Relaxed structures from a DFT study of OH adsorbed on Co(0001), with a full layer of H in fcc hollows

They can include metastable forms and reference structures, such as a clean host or a free molecule. Learned potentials proposed many of the starting structures, and made any amorphous part.

A slab (Co64H17O, net moment 115 μB), relaxed in r2SCAN+rVV10 with the first 32 atoms held:
82
Lattice="9.8533 0 0 -4.9267 8.5332 0 0 0 24" pbc="T T F"
Co 0 1.422 5
Co 2.463 1.422 5
Co 4.927 1.422 5
Co 7.39 1.422 5
Co -1.232 3.555 5
Co 1.232 3.555 5
Co 3.695 3.555 5
Co 6.158 3.555 5
Co -2.463 5.689 5
Co 0 5.689 5
Co 2.463 5.689 5
Co 4.927 5.689 5
Co -3.695 7.822 5
Co -1.232 7.822 5
Co 1.232 7.822 5
Co 3.695 7.822 5
Co 1.232 0.711 7.001
Co 3.695 0.711 7.001
Co 6.158 0.711 7.001
Co 8.622 0.711 7.001
Co 0 2.844 7.001
Co 2.463 2.844 7.001
Co 4.927 2.844 7.001
Co 7.39 2.844 7.001
Co -1.232 4.978 7.001
Co 1.232 4.978 7.001
Co 3.695 4.978 7.001
Co 6.158 4.978 7.001
Co -2.463 7.111 7.001
Co 0 7.111 7.001
Co 2.463 7.111 7.001
Co 4.927 7.111 7.001
Co 2.449 1.431 8.944
Co 4.918 1.433 9.046
Co 7.375 1.439 9.034
Co -1.233 3.557 9.03
Co 3.683 3.566 9.031
Co 6.147 3.566 9.041
Co -2.478 5.694 9.041
Co -0.022 5.694 9.034
Co 2.45 5.701 9.038
Co 4.911 5.698 9.034
Co -3.71 7.828 9.031
Co -1.245 7.824 9.046
Co 3.678 7.828 9.037
Co -0.009 1.426 9.083
Co 1.224 3.562 9.083
Co 1.215 7.832 9.054
H 2.421 1.448 10.569
Co 8.571 0.693 10.997
Co 4.913 2.86 11.007
Co 7.375 2.87 11.019
Co -1.261 4.978 11.019
Co 1.222 5.032 10.997
Co 3.674 4.994 11.026
Co 6.153 4.981 11.009
Co -2.483 7.115 11.007
Co 2.447 7.121 11.009
Co 4.903 7.122 11.026
Co 3.751 0.679 11.095
Co 6.124 0.708 11.057
Co -0.006 2.848 11.089
Co -0.014 7.143 11.057
Co 1.127 0.659 11.234
Co 2.456 2.962 11.234
H 6.164 2.148 11.931
H 8.549 2.111 11.922
H -0.017 4.341 11.922
H 4.916 4.295 11.921
H -1.242 6.388 11.931
H 1.216 6.436 11.948
H 3.676 6.411 11.933
H 6.129 6.396 11.921
H 2.425 8.529 11.948
H 3.752 2.118 12.003
H 7.374 4.276 11.976
H -2.421 8.493 12.003
H 4.913 0.008 12.073
H 2.461 4.406 12.053
H 4.806 8.466 12.053
O 1.187 2.159 12.555
H 1.028 2.248 13.497

A slab (Co64H17O, net moment 115.8 μB), relaxed in r2SCAN+rVV10 with the first 32 atoms held:
82
Lattice="9.8533 0 0 -4.9267 8.5332 0 0 0 24" pbc="T T F"
Co 0 1.422 5
Co 2.463 1.422 5
Co 4.927 1.422 5
Co 7.39 1.422 5
Co -1.232 3.555 5
Co 1.232 3.555 5
Co 3.695 3.555 5
Co 6.158 3.555 5
Co -2.463 5.689 5
Co 0 5.689 5
Co 2.463 5.689 5
Co 4.927 5.689 5
Co -3.695 7.822 5
Co -1.232 7.822 5
Co 1.232 7.822 5
Co 3.695 7.822 5
Co 1.232 0.711 7.001
Co 3.695 0.711 7.001
Co 6.158 0.711 7.001
Co 8.622 0.711 7.001
Co 0 2.844 7.001
Co 2.463 2.844 7.001
Co 4.927 2.844 7.001
Co 7.39 2.844 7.001
Co -1.232 4.978 7.001
Co 1.232 4.978 7.001
Co 3.695 4.978 7.001
Co 6.158 4.978 7.001
Co -2.463 7.111 7.001
Co 0 7.111 7.001
Co 2.463 7.111 7.001
Co 4.927 7.111 7.001
Co -0.025 1.443 9.028
Co 2.45 1.44 9.048
Co 7.354 1.441 9.048
Co 4.903 1.436 9.062
Co -1.255 3.566 9.062
Co 1.205 3.568 9.061
Co 3.671 3.569 9.064
Co 6.133 3.568 9.062
Co -2.488 5.701 9.053
Co -0.023 5.704 9.054
Co 2.439 5.701 9.053
Co 4.903 5.704 9.061
Co -3.725 7.824 9.058
Co -1.257 7.839 9.056
Co 1.209 7.84 9.057
Co 3.677 7.824 9.054
Co 1.208 0.735 10.957
Co 3.672 0.722 11.049
Co 6.133 0.719 11.046
Co 8.594 0.735 10.958
Co 2.439 2.866 11.049
Co 4.901 2.863 11.046
Co -1.256 4.99 11.035
Co 1.21 4.989 11.037
Co 3.674 4.982 11.036
Co 6.137 4.979 11.04
Co -2.472 7.13 11.033
Co -0.023 7.123 11.038
Co 2.428 7.13 11.032
Co -0.021 2.835 11.059
Co 7.373 2.868 11.053
Co 4.903 7.178 11.077
H -3.672 6.398 11.927
H 3.629 6.4 11.927
H 4.903 0.004 11.974
H -1.225 2.121 11.978
H 1.189 2.131 11.974
H 3.677 2.147 11.972
H 6.139 2.147 11.964
H -0.018 4.266 11.955
H 2.431 4.29 11.968
H 4.908 4.288 11.98
H 7.376 4.287 11.979
H -1.248 6.412 11.966
H 1.213 6.411 11.964
H -2.52 8.525 11.956
H 2.483 8.526 11.958
O 4.917 7.864 13.588
H -4.122 8.364 13.724
H 4.208 8.506 13.709

A slab (Co64H17O, net moment 115.8 μB), relaxed in r2SCAN+rVV10 with the first 32 atoms held:
82
Lattice="9.8533 0 0 -4.9267 8.5332 0 0 0 24" pbc="T T F"
Co 0 1.422 5
Co 2.463 1.422 5
Co 4.927 1.422 5
Co 7.39 1.422 5
Co -1.232 3.555 5
Co 1.232 3.555 5
Co 3.695 3.555 5
Co 6.158 3.555 5
Co -2.463 5.689 5
Co 0 5.689 5
Co 2.463 5.689 5
Co 4.927 5.689 5
Co -3.695 7.822 5
Co -1.232 7.822 5
Co 1.232 7.822 5
Co 3.695 7.822 5
Co 1.232 0.711 7.001
Co 3.695 0.711 7.001
Co 6.158 0.711 7.001
Co 8.622 0.711 7.001
Co 0 2.844 7.001
Co 2.463 2.844 7.001
Co 4.927 2.844 7.001
Co 7.39 2.844 7.001
Co -1.232 4.978 7.001
Co 1.232 4.978 7.001
Co 3.695 4.978 7.001
Co 6.158 4.978 7.001
Co -2.463 7.111 7.001
Co 0 7.111 7.001
Co 2.463 7.111 7.001
Co 4.927 7.111 7.001
Co 6.134 3.557 9.048
Co -2.482 5.7 9.03
Co -1.245 7.842 9.048
Co -0.026 1.436 9.054
Co 2.439 1.434 9.056
Co 4.901 1.437 9.063
Co 7.364 1.435 9.063
Co -1.257 3.571 9.062
Co 1.209 3.568 9.053
Co 3.673 3.57 9.056
Co -0.026 5.703 9.062
Co 2.439 5.705 9.054
Co 4.894 5.714 9.054
Co -3.733 7.838 9.054
Co 1.207 7.838 9.062
Co 3.673 7.835 9.062
Co 1.222 0.733 11.035
Co 3.668 0.726 11.044
Co 6.14 0.722 11.047
Co 8.587 0.732 11.039
Co -0.023 2.856 11.035
Co 2.438 2.859 11.037
Co 4.901 2.861 11.044
Co 1.211 4.993 11.036
Co 3.671 4.975 11.034
Co 6.143 4.985 10.957
Co -2.477 7.121 10.957
Co 2.428 7.131 11.039
Co 7.376 2.859 11.054
Co -1.275 5.003 11.059
Co -0.019 7.116 11.054
Co 4.948 7.098 11.071
H -0.01 0.056 11.925
H 3.64 6.38 11.924
H 4.909 0.014 11.966
H 7.381 0.005 11.985
H 1.218 2.144 11.967
H 6.138 2.142 11.966
H 8.609 2.149 11.977
H 3.661 2.153 11.965
H -2.489 4.31 11.978
H -0.031 4.285 11.953
H 2.447 4.272 11.967
H 4.906 4.323 11.956
H -1.282 6.401 11.978
H 1.212 6.403 11.978
H -2.521 8.523 11.957
O 5.544 6.75 13.595
H 5.657 5.801 13.726
H -3.432 7.125 13.736

A slab (Co64H17O, net moment 115.9 μB), relaxed in r2SCAN+rVV10 with the first 32 atoms held:
82
Lattice="9.8533 0 0 -4.9267 8.5332 0 0 0 24" pbc="T T F"
Co 0 1.422 5
Co 2.463 1.422 5
Co 4.927 1.422 5
Co 7.39 1.422 5
Co -1.232 3.555 5
Co 1.232 3.555 5
Co 3.695 3.555 5
Co 6.158 3.555 5
Co -2.463 5.689 5
Co 0 5.689 5
Co 2.463 5.689 5
Co 4.927 5.689 5
Co -3.695 7.822 5
Co -1.232 7.822 5
Co 1.232 7.822 5
Co 3.695 7.822 5
Co 1.232 0.711 7.001
Co 3.695 0.711 7.001
Co 6.158 0.711 7.001
Co 8.622 0.711 7.001
Co 0 2.844 7.001
Co 2.463 2.844 7.001
Co 4.927 2.844 7.001
Co 7.39 2.844 7.001
Co -1.232 4.978 7.001
Co 1.232 4.978 7.001
Co 3.695 4.978 7.001
Co 6.158 4.978 7.001
Co -2.463 7.111 7.001
Co 0 7.111 7.001
Co 2.463 7.111 7.001
Co 4.927 7.111 7.001
Co -0.024 1.442 9.039
Co -3.715 7.832 9.043
Co 3.666 7.832 9.04
Co 2.448 1.44 9.053
Co 4.902 1.437 9.065
Co 7.357 1.441 9.053
Co -1.256 3.566 9.06
Co 1.206 3.568 9.06
Co 3.67 3.57 9.067
Co 6.133 3.569 9.065
Co -2.488 5.701 9.059
Co -0.023 5.702 9.054
Co 2.439 5.703 9.059
Co 4.903 5.695 9.055
Co -1.255 7.837 9.058
Co 1.21 7.838 9.06
Co 1.194 0.716 10.977
Co 6.128 0.72 11.049
Co 8.608 0.719 10.973
Co 2.44 2.86 11.048
Co 4.902 2.859 11.049
Co 7.367 2.866 11.05
Co -1.255 4.988 11.037
Co 1.21 4.989 11.038
Co 3.671 4.989 11.048
Co -2.486 7.125 11.04
Co -0.022 7.125 11.037
Co 2.447 7.126 11.049
Co 4.904 7.148 10.988
Co 3.673 0.72 11.052
Co -0.021 2.846 11.053
Co 6.139 4.99 11.052
H -3.707 6.436 11.95
H 4.902 0.001 11.98
H -1.227 2.132 11.961
H 1.186 2.134 11.961
H 3.675 2.144 11.975
H 6.139 2.144 11.972
H -0.017 4.268 11.963
H 2.43 4.286 11.969
H 4.907 4.279 11.977
H 7.376 4.287 11.981
H -1.251 6.411 11.961
H 1.22 6.412 11.963
H 3.664 6.435 11.956
H -2.507 8.526 11.952
H 2.465 8.527 11.957
O 4.89 8.465 13.805
H -0.084 0.893 13.857
H 3.973 8.176 13.87

A slab (Co64H16, net moment 115.3 μB), relaxed in r2SCAN+rVV10 with the first 32 atoms held:
80
Lattice="9.8533 0 0 -4.9267 8.5332 0 0 0 24" pbc="T T F"
Co 0 1.422 5
Co 2.463 1.422 5
Co 4.927 1.422 5
Co 7.39 1.422 5
Co -1.232 3.555 5
Co 1.232 3.555 5
Co 3.695 3.555 5
Co 6.158 3.555 5
Co -2.463 5.689 5
Co 0 5.689 5
Co 2.463 5.689 5
Co 4.927 5.689 5
Co -3.695 7.822 5
Co -1.232 7.822 5
Co 1.232 7.822 5
Co 3.695 7.822 5
Co 1.232 0.711 7.001
Co 3.695 0.711 7.001
Co 6.158 0.711 7.001
Co 8.622 0.711 7.001
Co 0 2.844 7.001
Co 2.463 2.844 7.001
Co 4.927 2.844 7.001
Co 7.39 2.844 7.001
Co -1.232 4.978 7.001
Co 1.232 4.978 7.001
Co 3.695 4.978 7.001
Co 6.158 4.978 7.001
Co -2.463 7.111 7.001
Co 0 7.111 7.001
Co 2.463 7.111 7.001
Co 4.927 7.111 7.001
Co 2.447 1.432 8.93
Co -1.256 3.57 9.049
Co -0.028 1.43 9.051
Co 4.911 1.431 9.07
Co 7.371 1.432 9.053
Co 1.211 3.576 9.051
Co 3.686 3.575 9.061
Co 6.14 3.564 9.061
Co -2.48 5.701 9.061
Co -0.018 5.701 9.053
Co 2.445 5.7 9.06
Co 4.911 5.698 9.056
Co -3.716 7.82 9.061
Co -1.247 7.832 9.07
Co 1.217 7.831 9.056
Co 3.676 7.833 9.06
H 2.429 1.443 10.543
Co 0.003 2.843 10.979
Co 4.926 2.855 11.035
Co 7.381 2.861 11.046
Co -1.25 4.978 11.046
Co 6.156 4.98 11.037
Co -2.472 7.106 11.035
Co 2.448 7.12 11.018
Co 1.134 0.667 11.056
Co 6.123 0.711 11.053
Co 8.619 0.724 11.058
Co 2.454 2.952 11.056
Co 1.22 4.974 11.058
Co 3.666 5 11.064
Co -0.018 7.142 11.053
Co 4.894 7.125 11.063
Co 3.719 0.698 11.155
H 7.375 0.015 11.947
H 4.922 4.288 11.947
H 1.211 6.407 11.947
H 6.138 6.393 11.947
H 2.436 0.003 12
H -1.219 2.135 11.954
H 6.166 2.132 11.959
H 3.68 2.156 12
H 0.005 4.255 11.954
H 7.379 4.273 11.996
H -1.226 6.394 11.959
H 3.667 6.416 11.988
H 4.914 0.007 12.076
H 9.814 0.028 12.061
H 2.42 4.288 12.062

A slab (Co64H17O, net moment 98.7 μB), relaxed in rev-vdW-DF2 with the first 32 atoms held:
82
Lattice="9.8918 0 0 -4.9459 8.5665 0 0 0 24.0936" pbc="T T F"
Co 0 1.428 5.02
Co 2.473 1.428 5.02
Co 4.946 1.428 5.02
Co 7.419 1.428 5.02
Co -1.237 3.569 5.02
Co 1.237 3.569 5.02
Co 3.709 3.569 5.02
Co 6.182 3.569 5.02
Co -2.473 5.711 5.02
Co 0 5.711 5.02
Co 2.473 5.711 5.02
Co 4.946 5.711 5.02
Co -3.709 7.853 5.02
Co -1.237 7.853 5.02
Co 1.237 7.853 5.02
Co 3.709 7.853 5.02
Co 1.237 0.714 7.028
Co 3.709 0.714 7.028
Co 6.182 0.714 7.028
Co 8.656 0.714 7.028
Co 0 2.855 7.028
Co 2.473 2.855 7.028
Co 4.946 2.855 7.028
Co 7.419 2.855 7.028
Co -1.237 4.997 7.028
Co 1.237 4.997 7.028
Co 3.709 4.997 7.028
Co 6.182 4.997 7.028
Co -2.473 7.139 7.028
Co 0 7.139 7.028
Co 2.473 7.139 7.028
Co 4.946 7.139 7.028
Co 2.469 1.43 8.955
Co 7.415 1.431 9.046
Co -1.229 3.565 9.049
Co 6.179 3.572 9.04
Co -2.477 5.712 9.04
Co -0.005 5.713 9.046
Co 2.473 5.714 9.045
Co 4.945 5.711 9.043
Co 1.232 7.855 9.048
Co 3.707 7.851 9.045
Co 0.001 1.425 9.078
Co 4.942 1.431 9.053
Co 1.239 3.57 9.078
Co 3.698 3.573 9.056
Co -3.718 7.86 9.056
Co -1.241 7.854 9.053
H 2.446 1.443 10.573
Co 6.177 0.719 11.035
Co 8.614 0.697 11.014
Co 4.953 2.866 11.026
Co 7.406 2.862 11.017
Co -1.248 5.005 11.017
Co 1.23 5.041 11.014
Co 3.71 5.013 11.025
Co 6.181 4.998 11.019
Co -2.479 7.127 11.026
Co -0.008 7.141 11.035
Co 2.462 7.145 11.028
Co 4.933 7.13 11.025
Co 3.773 0.677 11.083
Co 0.002 2.854 11.088
Co 1.152 0.659 11.201
Co 2.478 2.956 11.201
H 8.586 2.122 11.935
H 6.184 2.155 11.95
H 4.942 4.297 11.947
H 7.415 4.286 11.944
H -0.018 4.353 11.935
H 6.168 6.421 11.947
H 7.399 -0.001 11.966
H 3.785 2.131 11.993
H 2.475 4.41 12.015
H -1.248 6.417 11.95
H 1.227 6.442 11.966
H 3.703 6.429 11.952
H -2.426 8.506 11.993
H 4.837 8.501 12.015
H 0.012 8.56 12.008
O 1.199 2.163 12.525
H 1.019 2.266 13.473

A slab (Co64H17O, net moment 100.6 μB), relaxed in vdW-DF2 with the first 32 atoms held:
82
Lattice="10.2031 0 0 -5.1016 8.8362 0 0 0 24.852" pbc="T T F"
Co 0 1.472 5.178
Co 2.55 1.472 5.178
Co 5.102 1.472 5.178
Co 7.652 1.472 5.178
Co -1.276 3.681 5.178
Co 1.276 3.681 5.178
Co 3.826 3.681 5.178
Co 6.377 3.681 5.178
Co -2.55 5.891 5.178
Co 0 5.891 5.178
Co 2.55 5.891 5.178
Co 5.102 5.891 5.178
Co -3.826 8.1 5.178
Co -1.276 8.1 5.178
Co 1.276 8.1 5.178
Co 3.826 8.1 5.178
Co 1.276 0.736 7.25
Co 3.826 0.736 7.25
Co 6.377 0.736 7.25
Co 8.928 0.736 7.25
Co 0 2.945 7.25
Co 2.55 2.945 7.25
Co 5.102 2.945 7.25
Co 7.652 2.945 7.25
Co -1.276 5.155 7.25
Co 1.276 5.155 7.25
Co 3.826 5.155 7.25
Co 6.377 5.155 7.25
Co -2.55 7.363 7.25
Co 0 7.363 7.25
Co 2.55 7.363 7.25
Co 5.102 7.363 7.25
Co 2.546 1.476 9.226
Co 5.098 1.476 9.339
Co 7.649 1.476 9.331
Co -1.265 3.676 9.325
Co 3.816 3.687 9.333
Co 6.374 3.684 9.322
Co -2.555 5.892 9.322
Co -0.005 5.892 9.331
Co 2.552 5.894 9.329
Co 5.101 5.891 9.324
Co -3.836 8.106 9.334
Co -1.28 8.101 9.339
Co 1.271 8.102 9.331
Co 3.823 8.097 9.329
Co 0.003 1.468 9.37
Co 1.28 3.682 9.37
H 2.514 1.494 10.904
Co 3.881 0.704 11.438
Co 6.366 0.742 11.381
Co 8.885 0.716 11.359
Co -0.002 2.946 11.442
Co 5.11 2.957 11.376
Co 7.643 2.953 11.361
Co -1.286 5.159 11.361
Co 1.272 5.201 11.359
Co 3.826 5.17 11.371
Co 6.377 5.154 11.362
Co -2.557 7.35 11.376
Co -0.01 7.37 11.381
Co 2.539 7.37 11.377
Co 5.088 7.355 11.371
Co 1.188 0.663 11.577
Co 2.571 3.057 11.577
H 5.098 0.002 12.33
H 3.913 2.203 12.33
H 6.383 2.221 12.264
H 8.858 2.187 12.252
H 5.102 4.439 12.261
H 7.644 4.423 12.26
H -0.016 4.489 12.252
H -1.283 6.616 12.264
H 3.815 6.633 12.268
H 6.359 6.617 12.261
H 1.265 6.651 12.283
H -2.502 8.764 12.33
H 2.524 8.833 12.283
H 2.555 4.54 12.353
H 4.998 8.771 12.353
O 1.24 2.229 12.918
H 1.059 2.333 13.864

A slab (Co64H17O, net moment 103.8 μB), relaxed in RPBE with the first 32 atoms held:
82
Lattice="10.0524 0 0 -5.0262 8.7056 0 0 0 24.4848" pbc="T T F"
Co 0 1.451 5.101
Co 2.513 1.451 5.101
Co 5.027 1.451 5.101
Co 7.539 1.451 5.101
Co -1.257 3.627 5.101
Co 1.257 3.627 5.101
Co 3.77 3.627 5.101
Co 6.282 3.627 5.101
Co -2.513 5.804 5.101
Co 0 5.804 5.101
Co 2.513 5.804 5.101
Co 5.026 5.804 5.101
Co -3.77 7.98 5.101
Co -1.257 7.98 5.101
Co 1.257 7.98 5.101
Co 3.77 7.98 5.101
Co 1.257 0.725 7.142
Co 3.77 0.725 7.142
Co 6.282 0.725 7.142
Co 8.796 0.725 7.142
Co 0 2.901 7.142
Co 2.513 2.901 7.142
Co 5.027 2.901 7.142
Co 7.539 2.901 7.142
Co -1.257 5.079 7.142
Co 1.257 5.079 7.142
Co 3.77 5.079 7.142
Co 6.282 5.079 7.142
Co -2.513 7.255 7.142
Co 0 7.255 7.142
Co 2.513 7.255 7.142
Co 5.027 7.255 7.142
Co 2.506 1.455 9.106
Co -0.002 1.449 9.234
Co 5.022 1.456 9.202
Co 7.533 1.456 9.197
Co -1.251 3.624 9.197
Co 1.257 3.63 9.234
Co 3.758 3.634 9.203
Co 6.277 3.632 9.192
Co -2.52 5.806 9.192
Co -0.008 5.806 9.197
Co 2.511 5.808 9.197
Co 5.023 5.805 9.193
Co -3.781 7.987 9.203
Co -1.263 7.981 9.202
Co 1.25 7.984 9.2
Co 3.765 7.979 9.197
H 2.479 1.47 10.75
Co 6.271 0.732 11.22
Co 8.75 0.708 11.195
Co 5.033 2.914 11.21
Co 7.527 2.909 11.2
Co -1.269 5.085 11.2
Co 1.249 5.127 11.195
Co 3.767 5.094 11.207
Co 6.278 5.081 11.205
Co -2.52 7.242 11.21
Co 5.011 7.249 11.208
Co -0.012 7.261 11.22
Co 2.5 7.262 11.212
Co 3.825 0.693 11.256
Co 0.001 2.901 11.279
Co 1.169 0.67 11.388
Co 2.518 3.005 11.388
H 6.284 2.19 12.116
H 8.726 2.152 12.101
H -0.014 4.425 12.101
H 5.019 4.369 12.114
H 7.53 4.358 12.11
H -1.268 6.521 12.116
H 3.76 6.535 12.116
H 6.266 6.527 12.114
H 1.245 6.552 12.131
H 2.488 8.704 12.131
H 5.026 0 12.173
H 3.846 2.164 12.158
H 2.511 4.482 12.184
H -2.464 8.646 12.158
H 4.913 8.643 12.184
O 1.226 2.194 12.749
H 1.034 2.304 13.692

A slab (Co64H17O, net moment 99.2 μB), relaxed in rev-vdW-DF2 with the first 32 atoms held:
82
Lattice="9.8918 0 0 -4.9459 8.5665 0 0 0 24.0936" pbc="T T F"
Co 0 1.428 5.02
Co 2.473 1.428 5.02
Co 4.946 1.428 5.02
Co 7.419 1.428 5.02
Co -1.237 3.569 5.02
Co 1.237 3.569 5.02
Co 3.709 3.569 5.02
Co 6.182 3.569 5.02
Co -2.473 5.711 5.02
Co 0 5.711 5.02
Co 2.473 5.711 5.02
Co 4.946 5.711 5.02
Co -3.709 7.853 5.02
Co -1.237 7.853 5.02
Co 1.237 7.853 5.02
Co 3.709 7.853 5.02
Co 1.237 0.714 7.028
Co 3.709 0.714 7.028
Co 6.182 0.714 7.028
Co 8.656 0.714 7.028
Co 0 2.855 7.028
Co 2.473 2.855 7.028
Co 4.946 2.855 7.028
Co 7.419 2.855 7.028
Co -1.237 4.997 7.028
Co 1.237 4.997 7.028
Co 3.709 4.997 7.028
Co 6.182 4.997 7.028
Co -2.473 7.139 7.028
Co 0 7.139 7.028
Co 2.473 7.139 7.028
Co 4.946 7.139 7.028
Co -0.001 1.431 9.036
Co 7.414 1.43 9.049
Co -2.474 5.711 9.05
Co -0.001 5.712 9.049
Co -3.71 7.849 9.043
Co 3.709 7.849 9.044
Co -1.238 7.854 9.049
Co 1.236 7.853 9.049
Co 2.476 1.43 9.051
Co 4.944 1.428 9.054
Co -1.237 3.569 9.051
Co 1.236 3.57 9.051
Co 3.709 3.57 9.053
Co 6.181 3.571 9.052
Co 2.472 5.71 9.051
Co 4.944 5.714 9.062
Co 1.224 0.712 10.983
Co 3.706 0.713 11.04
Co 6.183 0.713 11.038
Co 8.664 0.712 10.98
Co 0 2.839 11.037
Co 2.47 2.857 11.039
Co 4.944 2.858 11.037
Co 7.418 2.857 11.039
Co -1.237 4.995 11.029
Co 1.236 4.996 11.031
Co 3.706 4.997 11.038
Co 6.183 4.996 11.037
Co -2.478 7.142 11.029
Co 0 7.14 11.029
Co 2.478 7.143 11.028
Co 4.944 7.17 11.032
H -0.004 4.275 11.948
H -3.687 6.425 11.943
H -1.245 6.431 11.946
H 1.238 6.431 11.948
H 3.679 6.426 11.945
H -2.504 8.554 11.947
H 2.497 8.553 11.947
H -1.22 2.127 11.953
H 1.212 2.126 11.956
H 3.705 2.145 11.96
H 6.176 2.145 11.959
H -2.472 4.288 11.96
H 2.466 4.286 11.962
H 4.94 4.294 11.962
H -0.004 8.563 11.959
O 4.957 7.893 13.853
H -4.137 8.449 13.91
H 4.216 8.524 13.906

A slab (Co64H17O, net moment 101.1 μB), relaxed in vdW-DF2 with the first 32 atoms held:
82
Lattice="10.2031 0 0 -5.1016 8.8362 0 0 0 24.852" pbc="T T F"
Co 0 1.472 5.178
Co 2.55 1.472 5.178
Co 5.102 1.472 5.178
Co 7.652 1.472 5.178
Co -1.276 3.681 5.178
Co 1.276 3.681 5.178
Co 3.826 3.681 5.178
Co 6.377 3.681 5.178
Co -2.55 5.891 5.178
Co 0 5.891 5.178
Co 2.55 5.891 5.178
Co 5.102 5.891 5.178
Co -3.826 8.1 5.178
Co -1.276 8.1 5.178
Co 1.276 8.1 5.178
Co 3.826 8.1 5.178
Co 1.276 0.736 7.25
Co 3.826 0.736 7.25
Co 6.377 0.736 7.25
Co 8.928 0.736 7.25
Co 0 2.945 7.25
Co 2.55 2.945 7.25
Co 5.102 2.945 7.25
Co 7.652 2.945 7.25
Co -1.276 5.155 7.25
Co 1.276 5.155 7.25
Co 3.826 5.155 7.25
Co 6.377 5.155 7.25
Co -2.55 7.363 7.25
Co 0 7.363 7.25
Co 2.55 7.363 7.25
Co 5.102 7.363 7.25
Co -0.002 1.478 9.32
Co 2.553 1.477 9.337
Co 5.098 1.474 9.341
Co 7.644 1.477 9.335
Co -1.278 3.682 9.338
Co 1.273 3.683 9.338
Co 3.824 3.683 9.34
Co 6.374 3.684 9.34
Co -2.553 5.891 9.337
Co -0.002 5.892 9.335
Co 2.548 5.891 9.337
Co 5.098 5.89 9.342
Co -3.826 8.098 9.323
Co -1.278 8.102 9.336
Co 1.273 8.102 9.337
Co 3.822 8.098 9.324
Co 1.251 0.729 11.326
Co 8.943 0.729 11.323
Co 5.098 7.4 11.348
Co 3.824 0.735 11.392
Co 6.372 0.736 11.391
Co -0.002 2.93 11.387
Co 5.097 2.949 11.39
Co 2.545 2.95 11.391
Co 7.649 2.951 11.391
Co -1.279 5.154 11.382
Co 1.273 5.155 11.384
Co 3.82 5.157 11.39
Co 6.377 5.155 11.391
Co -2.562 7.37 11.383
Co -0.002 7.367 11.383
Co 2.557 7.371 11.382
H -1.264 2.194 12.268
H 1.249 2.189 12.272
H 3.817 2.214 12.282
H 6.368 2.214 12.281
H -2.551 4.427 12.287
H -0.006 4.412 12.269
H 2.539 4.424 12.287
H 5.093 4.426 12.283
H -3.831 6.646 12.26
H -1.288 6.635 12.268
H 1.275 6.634 12.27
H 3.818 6.649 12.263
H -2.587 8.833 12.266
H -0.008 8.833 12.287
H 2.571 8.832 12.265
O 5.113 8.448 14.374
H 0.822 0.1 14.592
H 9.492 0.216 14.608

A slab (Co64H17O, net moment 104.3 μB), relaxed in RPBE with the first 32 atoms held:
82
Lattice="10.0524 0 0 -5.0262 8.7056 0 0 0 24.4848" pbc="T T F"
Co 0 1.451 5.101
Co 2.513 1.451 5.101
Co 5.027 1.451 5.101
Co 7.539 1.451 5.101
Co -1.257 3.627 5.101
Co 1.257 3.627 5.101
Co 3.77 3.627 5.101
Co 6.282 3.627 5.101
Co -2.513 5.804 5.101
Co 0 5.804 5.101
Co 2.513 5.804 5.101
Co 5.026 5.804 5.101
Co -3.77 7.98 5.101
Co -1.257 7.98 5.101
Co 1.257 7.98 5.101
Co 3.77 7.98 5.101
Co 1.257 0.725 7.142
Co 3.77 0.725 7.142
Co 6.282 0.725 7.142
Co 8.796 0.725 7.142
Co 0 2.901 7.142
Co 2.513 2.901 7.142
Co 5.027 2.901 7.142
Co 7.539 2.901 7.142
Co -1.257 5.079 7.142
Co 1.257 5.079 7.142
Co 3.77 5.079 7.142
Co 6.282 5.079 7.142
Co -2.513 7.255 7.142
Co 0 7.255 7.142
Co 2.513 7.255 7.142
Co 5.027 7.255 7.142
Co -0.005 1.456 9.192
Co 2.513 1.457 9.204
Co 5.021 1.453 9.208
Co 7.528 1.457 9.202
Co -1.262 3.629 9.204
Co 1.251 3.63 9.204
Co 3.764 3.631 9.209
Co 6.278 3.631 9.208
Co -2.518 5.806 9.204
Co -0.005 5.806 9.202
Co 2.508 5.807 9.204
Co 5.021 5.801 9.203
Co -3.772 7.981 9.192
Co -1.261 7.983 9.204
Co 1.253 7.984 9.204
Co 3.762 7.981 9.192
Co 1.235 0.721 11.172
Co 3.762 0.727 11.227
Co 6.275 0.728 11.226
Co 8.802 0.722 11.168
Co -0.005 2.89 11.222
Co 2.503 2.904 11.226
Co 5.019 2.906 11.225
Co 7.534 2.906 11.226
Co -1.263 5.08 11.217
Co 1.252 5.081 11.217
Co 3.762 5.084 11.226
Co 6.278 5.084 11.226
Co -2.53 7.264 11.222
Co -0.005 7.259 11.216
Co 2.522 7.265 11.225
Co 5.02 7.274 11.171
H -1.243 2.167 12.119
H 1.223 2.162 12.123
H 3.76 2.183 12.13
H 6.271 2.183 12.13
H -0.007 4.348 12.117
H -2.516 4.361 12.13
H 2.499 4.359 12.129
H 5.016 4.358 12.13
H -1.272 6.538 12.116
H 1.259 6.538 12.117
H -3.782 6.561 12.12
H 3.765 6.565 12.125
H -2.546 8.7 12.12
H -0.009 8.704 12.13
H 2.528 8.698 12.121
H 3.517 7.949 14.836
O 4.164 7.954 15.558
H 3.7 8.404 16.281
